- amorphous HfO2 with 6.7 OH per nm², HfCl4 adsorbed on a full inhibitor layer of iodoethane (bound by EtI → C2H5* + I*; 1.7 per nm²), 1.19 nm² cell: r²SCAN+rVV10 (remark: one patch of a glass that a learned potential made) d(Hf_mol···I_inh), shortest 3.10 Å, shortest distance from the molecule's Cl to the surface's Hf 2.59 Å, shortest distance from the molecule's Hf to the surface's O 2.09 Å, z(Hf, precursor) − z(top heavy atom, undisturbed layer) -0.6 Å, q_Bader of the adsorbed molecule -0.15 e